ωB97M-V/SMD//B3LYP-D4 with no outer waters gives [Co(C2H3N3)(H2O)5]2+ in water (octahedral, quartet, ligand bound by 1 ring N, protonated at ring N; ligand, in any protonation state: 1,2,4-triazole) an intrinsic atomic orbital partial charge on cobalt of 1.43 e, an intrinsic atomic orbital charge on the 1,2,4-triazole ligand of 0.13 e, an average net charge per water ligand from IAO population analysis of 0.09 e, a net atomic charge of the most positive H from IAO population analysis of 0.434 e and an unpaired spin population on the Co atom of 2.79.

r²SCAN gives an O atom (bonded to 3 In and 1 Zn at 1.96 to 2.32 Å) in amorphous 3:1:1 indium-gallium-zinc oxide (sample 3, generated by quenching, no defect introduced) (remark: such values missed their lab check; a learned potential made the glass) a C_Q(¹⁷O) of -2.10 MHz and an EFG tensor asymmetry of 0.62.

r2SCAN-D4/SMD//B3LYP-D4 predicts that the Si–N bond-breaking step in wet etching of silicon nitride by aqueous HF in the presence of H3O⁺ (SiF-NH at one corner of a Si4(NH)6 cage cluster, H at the others) (1 M pre-complexed etchant, +3 explicit H2O, associative route) (remark: this method missed its lab check) has a complexation free energy at 25 °C (reactant complex minus separated reactants) of -14.9 kJ mol⁻¹, a G(TS1) − ΣG(isolated reactants) at 25 °C (Si–F bond formation and 2 H transfers) of -4.8 kJ mol⁻¹, a ΔG of the adduct intermediate with respect to the separate reactants at 25 °C of -81.4 kJ mol⁻¹ and a ΔG of the product complex vs. separated reactants (25 °C) of -164.7 kJ mol⁻¹.

r2SCAN+rVV10 gives NO/α-cristobalite SiO2(101), single-silanol density 4.9 nm⁻² (0.61 intact molecules per nm²) a deformation energy of the surface of 0.02 eV, an energy cost of distorting the adsorbate from its free geometry to its adsorbed geometry of 0.00 eV, an interaction energy of the deformed adsorbate and surface of -0.23 eV, a nonlocal dispersion contribution to the adsorption energy of -0.09 eV, a ZPE change on adsorption of 0.02 eV and a largest harmonic wavenumber of the adsorbed species of 1964 cm-1.

transition-state theory on r2SCAN+rVV10 predicts that a single Ir adatom at a close-packed step of W(110) (remark: this method missed its lab check on barriers; the slab's magnetism may be an artefact) has a downhill hop rate across the step edge, per path, 25 °C of 2.5e-10 s⁻¹, a downhill hop rate across the step edge, per path, 100 °C of 5.6e-06 s⁻¹, a downhill hop rate across the step edge, per path, 250 °C of 0.51 s⁻¹ and a downhill hop rate across the step edge, per path, 400 °C of 280 s⁻¹.

r²SCAN predicts that an O atom (neighbours In at 2.16 Å (which has 4 O), Zn at 2.16 Å (5 O), In at 2.17 Å (5 O), In at 2.37 Å (6 O); 2.69 Å from the defect) at an O vacancy holding one H (charge +1; as H on metal; the missing O was bonded to 3 In and 1 Zn; nearest metals Zn at 1.9 Å, In at 2.0 Å, In at 2.4 Å, In at 2.4 Å and Ga at 3.5 Å) in amorphous InGaZnO4 (remark: such values missed their lab check; a learned potential made the glass; the sign means little, as η is near 1) has a C_Q(¹⁷O) of 3.32 MHz and an EFG tensor asymmetry of 0.88.

transition-state theory on rev-vdW-DF2//r2SCAN+rVV10 predicts that the reaction Hf(NMe2)4 → C8H23HfN4* + H* (by C-H scission; Hf(NMe2)4 = tetrakis(dimethylamido)hafnium) on bare CoSi2(111) with the surface stacking sequence Si/Co/Si (10 Pa gas pressure, 1.10 nm² cell) (remark: this method missed its lab check on sticking probabilities; with estimated vibrations) has a k_B T² d ln k/dT for the reaction from the adsorbed state at 250 °C of 1.16 eV, a log10 of the surface reaction rate constant relative to the adsorbed state, k in s⁻¹, T = 250 °C of 2.0, a log10 of the rate constant of the reverse reaction in s⁻¹ at 250 °C of 10.4 and a log10 of the reactive sticking coefficient at 250 °C of 0.0.

harmonic transition-state theory on optB88-vdW//rev-vdW-DF2 predicts that SiHCl2* dissociation to SiCl2* + H* on the NiSi(111) surface exposing both Ni and Si (remark: the same calculation in rev-vdW-DF2 missed its lab check on barriers) has a log10 of the forward rate constant in s⁻¹ at 200 °C of 8.7, a log10 of the forward rate constant in s⁻¹ at 300 °C of 9.4, a log10 of the forward rate constant in s⁻¹ at 400 °C of 9.9 and a log10(k_rev/s⁻¹) at 300 °C, per site at unit coverages of 5.1.

r²SCAN predicts that Ir (No. 225) (under [211] uniaxial tensile stress) has a ΔV/V_0 at 1% tensile strain of 0.5 %, a ΔV/V_0 at 2.5% tensile strain of 1.4 % and a ΔV/V_0 at 5% tensile strain of 2.8 %.

r2SCAN+rVV10 gives an atomic O adsorbate on a bare amorphous HfO2 slab (at an adsorbate coverage of 0.84 per square nanometre) (remark: not checked against measurements; one small patch, and a learned potential made the glass) an E_ad (negative values indicate attraction to the surface) of -2.85 eV and an adsorption energy relative to ½ O2 of -0.01 eV.

r²SCAN gives a Ga atom (neighbours O at 1.89, 1.91, 1.98 and 2.11 Å; H at 1.61 Å; nearest metal In at 2.99 Å; 1.61 Å from the defect) at an O vacancy holding one H (charge -1; as H on metal; the missing O was bonded to 1 Ga and 2 Zn; nearest metals In at 1.6 Å, In at 1.8 Å, Zn at 1.9 Å, Zn at 3.5 Å and In at 3.6 Å) in amorphous 5:1:3 indium-gallium-zinc oxide (remark: not checked against measurements; a learned potential made the glass; it may ionize in a larger cell; metals trap two of the electrons, and in HSE06 such forms are almost never as stable as charge +1; without the cell's charged background, about 0.2 eV higher per unit of positive charge; with the core hole its sign may differ) a ΔE_B(Ga 1s, initial state) with respect to the pristine-film Ga average of 0.59 eV and a Ga 1s binding energy shift in the initial-state approximation, relative to the same atom without the defect of 0.36 eV.

rev-vdW-DF2//r2SCAN+rVV10 predicts that the reaction [C4H3S]* + Ru(tmm)(CO)3 → [C4H3S]Ru(tmm)(CO)2* + CO (Ru(tmm)(CO)3 = tricarbonyl(trimethylenemethane)ruthenium) at a full inhibitor layer of thiophene (bound by thiophene → C4H3S* + ½ H2; 3.9 per nm²) on pristine TiN(100) (1.78 nm² supercell) (remark: not checked against measurements) has an E_TS relative to the separated reactants of 1.22 eV, an activation energy E_a referenced to the adsorbed state of 1.80 eV, an adsorbed-product state energy with respect to the isolated reactants of 0.86 eV and a ΔE_rxn (separated reactants → separated products) of 0.81 eV.

GGA-PBEsol gives Gd-doped layered hexagonal GaN (8.33% of cation sites, layers held flat) (epitaxially strained to the (0001) plane of the wurtzite phase at 0% biaxial strain, single Ga44Gd4N48 SQS) (remark: not checked against measurements) an energy relative to the wz film of 485.7 meV per formula unit.

r2SCAN+rVV10 predicts that an unsupported (001) nanosheet comprising 6 cationic layers of orthorhombic Pca21-HfO2 (1 Zr_Hf per 1×2 surface cell (52 Å²) in cation layer 1 from the P+ surface, 2 × (OH⁻ on P+, H⁺ on P−) adsorbed per cell, polar axis ∥ [001]) (remark: not checked against measurements) has a solution energy (taking up monoclinic ZrO2 and giving off monoclinic HfO2) of -0.121 eV per Zr.

HSE gives Al on La's site in hexagonal La2O3 (P-3m1) (charge +1, spin 1/2, about Cs symmetry, nucleus: La with 7 O at 2.32 to 2.67 Å, 2.67 Å from the atom with the most spin) a Voronoi spin population of the atom of 0.013 electrons, a l = 0 projected spin population in the atom's PAW sphere of 0.001 electrons, a spin-up minus spin-down p occupation in the atom's PAW sphere of 0.011 electrons, an atomic d spin population ρ_d (PAW sphere) of -0.002 electrons and a f-orbital spin population in the atom's PAW sphere of 0.003 electrons.

r2SCAN+rVV10 gives the band of the bend of NH bonded to two Si (one mode per cell) at the reacting site before the step N-H* + SiH3(NiPr2) → N-SiH3* + HNiPr2 on (0001) face of beta-Si3N4 carrying 6.0 NH2 sites and 6.0 NH sites per nm² (cell area 1.5 nm²) (remark: such values missed their lab check in r2SCAN+rVV10) a harmonic vibrational wavenumber ν̃ of 1214 cm-1 and a harmonic wavenumber ν̃ of the deuterated analogue (D instead of H) of 1018 cm-1.

ωB97M-V/SMD//B3LYP-D4 predicts that the aqueous cleavage of the Sn-O bond of Sn(OH)3-OZn(OH)(H2O)2 (a cluster model of an oxide of In, Ga, Zn or Sn, such as IGZO or ITO) by H2O2 (keeping its O-O bond) (3 additional explicit water molecules, 1 M etchant, pathway in which the metal first binds the incoming group) (remark: this method missed its lab check; includes the metal's uptake of water; the metal may hold too few waters; forms with a further bridge, which can be much lower, were left out) has a ΔG of the product complex vs. separated reactants (25 °C) of -52.6 kJ mol⁻¹.

HSE06 on r2SCAN geometries predicts that Si (Fd-3m) with Tl on 3.12% of the Si sites (1.5×10²¹ cm⁻³) (periodic array of neutral dopants, at the undoped r2SCAN lattice, no spin-orbit coupling) (remark: this method missed its lab check) has a computed band gap change of the undoped host at the same hole concentration in a jellium background of 0.004 eV, a m*_h,opt of the undoped host at matched carrier density with jellium compensation of 0.393 m_0 and an unscreened plasma energy of the undoped host at the same hole concentration with a jellium background of 2.33 eV.

ωB97M-V without VV10//ωB97X-D3(BJ) gives gaseous GeCl2I2 (name: dichlorodiiodogermane) (remark: not checked against measurements) a mean electronic polarisability at zero frequency of 19.1 Å³.

r²SCAN predicts that Cl on an interfacial Si site (coincidence interface, Si-terminated CoSi2(111) / Ru(0001)) (one solute per 0.86 nm² of interface, lattice-matched at 7:13 surface cells with a 5.2° twist, mismatch strain of 2% and 2% taken up by Ru) (remark: not checked against measurements; an idealized interface, with no sites tried inside the Ru; the conductor would break within itself first) has a free-surface segregation energy from a substitutional site in bulk CoSi2 (negative if bound) (solute on the Ru fracture surface) of -3.96 eV.

r2SCAN-D4//ωB97X-D3(BJ) gives the gas-phase reaction SiF4 + HCl → SiClF3 + HF (remark: the same calculation in ωB97M-V missed its lab check on activation energies) an enthalpy of activation at 298 K (singlet pathway, from separated reactants) of 138.9 kJ mol⁻¹.

PBE0-D3(BJ) on r2SCAN+rVV10 geometries gives the reaction Si-H + H2 → Si-H + H2 of one molecule with one Si-H bond in hydrogenated amorphous silicon, with 10% H (modelled as H12Si108) (at the bond with the lowest transition state found) (remark: barely checked against measurements; a learned potential made the glass; probably about 0.2 eV too low, to judge by coupled cluster on molecules; a higher saddle may lie on the way) a ΔE‡ relative to the molecule's lowest minimum beside the bond of 2.03 eV.

r2SCAN on HSE06 geometries predicts that substitutional Fe on the Zr site (Fe_Zr) in monoclinic ZrO2 (No. 14) (charge +2, spin 3, about C1 symmetry, nucleus: O with 1 Fe at 2.21 Å and 2 Zr at 2.25 to 2.30 Å, 2.21 Å from the atom with the most spin) has an e²qQ/h for ¹⁷O of -12.9 MHz and a Voronoi spin population of the atom of 0.923 electrons.

RPBE//r2SCAN+rVV10 predicts that the reaction Te (adatom) + Ge (top layer) → Te (top layer) + Ge (adatom) (incorporation of an adatom) on clean Ge(001)-(2×1) surface (2.56 nm² surface cell) (remark: not checked against measurements) has an E_inc (negative = favorable) of -0.21 eV.

CCSD(T)//ωB97X-D3(BJ) gives IrF2Cl⁻ formation by electron attachment to gas-phase IrF2Cl2 with loss of a neutral chlorine atom (remark: not checked against measurements; a ground state's spin is unsure) a thermodynamic threshold energy at 0 K of -0.70 eV.

HSE06 on r2SCAN geometries predicts that an O atom (bonded to 1 Ga and 3 Zn; 3.77 Å from the defect) at interstitial H (charge -1; as a hydroxyl; nearest metals Ga at 2.4 Å, Zn at 2.5 Å, Zn at 2.5 Å, Zn at 2.6 Å and Zn at 3.0 Å) in amorphous Ga-Zn oxide (Ga:Zn = 1:5) (remark: such values missed their lab check; a learned potential made the glass; it may ionize in a larger cell; metals trap two of the electrons, and in HSE06 such forms are almost never as stable as charge +1; includes a lasting rearrangement of the glass) has a C_Q(¹⁷O) of 1.83 MHz.

transition-state theory on rev-vdW-DF2//r2SCAN+rVV10 predicts that the reaction Si-H* + SiCl4 → Si-SiCl3* + HCl on hydrogen-terminated silicon (110) surface with one H atom on each topmost Si (10 Pa gas pressure, 1.25 nm² cell) (remark: this method missed its lab check on sticking probabilities; with estimated vibrations) has a log10 of net reaction events per site per second at 150 °C, disregarding competing reactions of -27.9, a log10 of net reaction events per site per second at 250 °C, disregarding competing reactions of -22.6, a log10 of net reaction events per site per second at 350 °C, disregarding competing reactions of -18.9 and a log10 of net reaction events per site per second at 450 °C, disregarding competing reactions of -16.2.

r2SCAN on r2SCAN+rVV10 geometries predicts that 2H-MoSe2 (P63/mmc) with V on 12.5% of the Mo sites (2.0×10²¹ cm⁻³) (bulk layered crystal, periodic array of neutral dopants, at the undoped r2SCAN+rVV10 lattice, no spin-orbit coupling) (remark: the same calculation in HSE06 missed its lab check; the sampled k-points may miss some valleys) has a free-hole optical mass m_opt of 1.10 m_0 and a Drude plasma frequency of 1.59 eV.

HSE06//r2SCAN+rVV10 gives a hydroxylated MgO (111) facet (initially 13.1 bridging OH/nm²) at a surface uptake of 4.4 HF/nm² (0.92 nm² surface cell) (remark: a rebuilt layer, which a real surface needn't reach) a vacuum level shift relative to the unmodified surface, referenced to the electrostatic potential deep in the slab of 2.56 eV.

r2SCAN+rVV10 predicts that the reaction NMe2* → MeN=CH2* + H* (ligand's decomposition on a metal; following HNMe2 → NMe2* + H) on clean (110) surface of Mo (1.12 nm² surface cell) (remark: not checked against measurements) has a reaction energy of -0.50 eV and a reaction energy to the product, at the best site found of -0.92 eV.

a collision-limit estimate on CCSD(T)//PBE0-D3(BJ) predicts that the gas-phase reaction CoCp(CO)(PF3) → CoCp(CO) + PF3 (remark: not checked against measurements; a large T1 diagnostic) has a log10(k∞,max/s⁻¹) at 200 °C of 0.4, a log10(k∞,max/s⁻¹) at 300 °C of 3.8 and a log10(k∞,max/s⁻¹) at 400 °C of 6.2.

r²SCAN gives an interstitial Ru atom (Ru_i) in wurtzite ZnO (No. 186) (remark: the spin is unsure; a lower state may be missing) a number of unpaired electrons (q = +4) of 2, a number of unpaired electrons (q = +3) of 1, a number of unpaired electrons (q = +2) of 0.0, a number of unpaired electrons (q = +1) of 3 and a number of unpaired electrons (q = 0) of 2.